DFT results

With ωB97M-V/SMD//B3LYP-D4 with 12 explicit outer waters, we obtain for the aqueous species Zr(H3SiO4)(OH)2(H2O)3⁺ (octahedral, singlet, ligand bound by 1 O, protonated at O ×3; ligand, in any protonation state: silicate) a total IAO charge on the outer water molecules of 0.49 e.
Calculations on Y(C3H2O4)2(H2O)5⁻ (aq) (square antiprismatic, singlet, ligand bound by 3 carboxyl O; ligand, in any protonation state: malonate) with ωB97M-V/SMD//B3LYP-D4 with 12 explicit outer waters yield a total IAO charge on the outer water molecules of -0.11 e.
With ωB97M-V/SMD//B3LYP-D4 with 12 explicit outer waters, we obtain for aqueous [WCl(OH)4(H2O)]⁻ (octahedral, triplet) a total IAO charge on the outer water molecules of -0.22 e.
With ωB97M-V/SMD//B3LYP-D4 with 12 explicit outer waters, we obtain for Ti(C2O4)2(OH)(H2O)⁻ (aq) (octahedral, singlet, ligand bound by 4 carboxyl O; ligand, in any protonation state: oxalate) a total IAO charge on the outer water molecules of -0.01 e.